HfZrSnS₆ [Cm], +2% isotropic strain within the (001) plane | vdW-DF3-opt1 | E_strain: 7.962 meV/atom | mean in-plane stress (negative in compression): 2.791 GPa
Al₂NP [P3m1], +0.5% isotropic strain within the (0001) plane | r²SCAN | E_strain: 0.487 meV/atom | mean in-plane stress (negative in compression): 1.128 GPa
LiZrPtIn [F-43m], +1% isotropic strain within the (001) plane | vdW-DF3-opt2 | E_strain: 1.642 meV/atom | mean in-plane stress (negative in compression): 1.587 GPa
elpasolite-type Cs₂NaAlF₆, +2% equibiaxial strain in (001), other strain components zero | r²SCAN | E_strain: 3.408 meV/atom | mean in-plane stress (negative in compression): 1.614 GPa
ordered Si₀.₅Sn₀.₂₅Ge₀.₂₅ [Cc], uniaxially strained by +2% along [001], zero transverse strain | SevenNet-0 (machine-learned potential) | E_strain: 2.886 meV/atom | σ (uniaxial, tension positive): 1.829 GPa
Al₃P₂As [P3m1], +0.75% isotropic strain within the (0001) plane | GFN1-xTB (tight binding) | E_strain: 1.083 meV/atom | mean in-plane stress (negative in compression): 1.056 GPa
BaSrCa₂Sb₂O [I4mm], -1.2% isotropic strain within the (001) plane | r²SCAN | E_strain: 2.882 meV/atom | mean in-plane stress (negative in compression): -1.338 GPa
In₇N₂P₄As [R3m], uniaxially strained by -0.75% along [11-20] | r²SCAN | E_strain: 0.319 meV/atom | σ (uniaxial, tension positive): -0.635 GPa
InGaNAs [R3m], -3% equibiaxial strain in (0001), other strain components zero | r2SCAN+D4 | E_strain: 23.69 meV/atom | mean in-plane stress (negative in compression): -7.165 GPa
CaO₂ [C2/c], uniaxially strained by +2% along [010] | WC | E_strain: 1.898 meV/atom | σ (uniaxial, tension positive): 2.543 GPa
HfSi5C6 [R3], +3% biaxial strain in the (0001) plane, other dimensions held | GFN1-xTB (tight binding) | E_strain: 27.74 meV/atom | mean in-plane stress (negative in compression): 11.53 GPa
NaMg2AlS4 [I-42m], -2.4% biaxial strain in the (100) plane | r2SCAN+D3(BJ) | E_strain: 5.665 meV/atom | mean in-plane stress (negative in compression): -1.746 GPa
cooperite (PtS), -4.5% equibiaxial strain in (100), other strain components zero | GGA-PBEsol | E_strain: 111.1 meV/atom | mean in-plane stress (negative in compression): -23.64 GPa
InGaAlP3 [P3m1], +1.5% biaxial strain in the (0001) plane, other dimensions held | r²SCAN | E_strain: 5.770 meV/atom | mean in-plane stress (negative in compression): 2.771 GPa
AlN [F-43m], -1.5% uniaxial strain along [111] | MEAM (force field) | E_strain: 1.887 meV/atom | σ (uniaxial, tension positive): -3.837 GPa
Cs₂H₂FCl₃ [Fmm2], uniaxially strained by +2.4% along [100] | r²SCAN | E_strain: 0.677 meV/atom | σ (uniaxial, tension positive): 0.325 GPa
theta-Al2O3 [C2/m], -2% biaxial strain in the (001) plane | rigid-ion Morse (force field) | E_strain: 6.321 meV/atom | mean in-plane stress (negative in compression): -5.171 GPa
3R-WS2 [R3m], -1.2% uniaxial strain along [1-100] | r2SCAN+D3(BJ) | E_strain: 2.043 meV/atom | σ (uniaxial, tension positive): -2.981 GPa
hexagonal-diamond Ge [P63/mmc], -1% uniaxial strain along [1-100] | vdW-DF3-opt2 | E_strain: 0.861 meV/atom | σ (uniaxial, tension positive): -1.212 GPa
Sc₂SiGeO₇ [Cm], -2.25% equibiaxial strain in (001), other strain components zero | GGA-PBEsol | E_strain: 12.16 meV/atom | mean in-plane stress (negative in compression): -7.531 GPa
karelianite (V₂O₃), uniaxially strained by +0.8% along [0001] | GGA-PBEsol (remark: doubtful) | E_strain: 0.510 meV/atom | σ (uniaxial, tension positive): 2.207 GPa
InSn [P4/mmm], -2% uniaxial strain along [100] | SevenNet-0 (machine-learned potential) | E_strain: 0.457 meV/atom | σ (uniaxial, tension positive): -0.280 GPa
ScAlPAs [R3m], -1% biaxial strain in the (11-20) plane | PET-MAD-S 1.6 (machine-learned potential) | E_strain: 1.787 meV/atom | mean in-plane stress (negative in compression): -1.138 GPa
Ga₂Se₂Te [I4₁md], +1.5% isotropic strain within the (100) plane | GGA-PBEsol | E_strain: 2.021 meV/atom | mean in-plane stress (negative in compression): 0.752 GPa